Calculated properties

Compound	System	Theory	Remark	Result
bare amorphous HfO2 surface	reaction Hf(NMe2)4 → Hf(NMe2)3* + NMe2* (Hf(NMe2)4 = tetrakis(dimethylamido)hafnium) at a full inhibitor layer of aniline (bound by aniline → C6H6N* + H*; 1.7 per nm²), less one molecule per cell,, 1.19 nm² cell	ωB97M-V//r2SCAN+rVV10	not checked against measurements; from a constrained structure, not a true saddle; one patch of a glass that a learned potential made; the constraint may raise the top; the reference layer relaxed to a lower form	TS energy relative to separated reactants -2.41 eV; transition-state energy relative to the adsorbed state 1.06 eV; change in transition-state energy on inhibition, inhibited minus uninhibited, most favourable site on each surface 1.37 eV
bare W(110)	reaction MoO2(acac)2 → C10H13MoO6* + H* (by C-H scission; MoO2(acac)2 = bis(acetylacetonato)dioxomolybdenum) at a full inhibitor layer of acetic acid (bound by AcOH → C2H3O2* + ½ H2; 7.4 per nm²), 1.48 nm² cell	optB88-vdW//r2SCAN+rVV10	not checked against measurements; from a constrained structure, not a true saddle; the inhibitors move aside, over an unknown barrier	TS energy relative to separated reactants 3.12 eV; transition-state energy relative to the adsorbed state 4.13 eV; change in transition-state energy on inhibition, inhibited minus uninhibited, most favourable site on each surface 8.30 eV
clean TiN(100)	reaction [C2H5S]* + MoCl5 → Cl* + [C2H5S]MoCl4* at a full inhibitor layer of diethyl disulfide (bound by Et2S2 → 2 C2H5S*; 2.8 per nm²), 1.78 nm² cell	rev-vdW-DF2//r2SCAN+rVV10	not checked against measurements; the top may be a constrained point on the way into the layer	TS energy relative to separated reactants -0.48 eV
a-SiO2 with a surface OH coverage of 4.1 per nm²	reaction O-[C3H9Si]* + TiBr4 → O-TiBr3* + [C3H9Si]Br at a full inhibitor layer of (dimethylamino)trimethylsilane (bound by SiMe3(NMe2) + H* → SiC3H9* + C2H7N; 2.8 per nm²), less one molecule per cell,, 1.45 nm² cell	HSE06-D3(BJ)//r2SCAN+rVV10	not checked against measurements; one patch of a glass that a learned potential made; the slab has a lower form	TS energy relative to separated reactants 1.37 eV; transition-state energy relative to the adsorbed state 2.10 eV; reaction energy before product desorption, relative to the separated reactants -0.12 eV; ΔEr for non-interacting reactants going to non-interacting products 0.04 eV
bare Ru(10-10)	reaction MoO2Cl2 → MoOCl2* + O* at a full inhibitor layer of aniline (bound by aniline → C6H6N* + ½ H2; 3.3 per nm²), 0.92 nm² cell	optB88-vdW//r2SCAN+rVV10	not checked against measurements; an unconfirmed saddle; its electronic state is in doubt; r2SCAN+rVV10's magnetism here may be an artefact; the inhibitors move aside, over an unknown barrier	TS energy relative to separated reactants -1.60 eV; change in transition-state energy on inhibition, inhibited minus uninhibited, most favourable site on each surface 2.04 eV